DFT results

compound	functional	result
orthorhombic YVO$_3$	r2SCAN+U	volume expansion upon Li insertion 11.9 %; average lithium insertion voltage -0.09 V; energy of the Li-filled structure relative to competing phases 200 meV atom⁻¹; average binding energy per Li atom in the voids -0.09 eV
eta2-CuAl	DFT-r2SCAN	volume expansion upon Li insertion 13.8 %; average lithium insertion voltage -0.02 V; average binding energy per Li atom in the voids -0.02 eV; energy of the Li-filled structure relative to competing phases 56 meV atom⁻¹; abs(ΔV) per Li atom added 9.46 Å3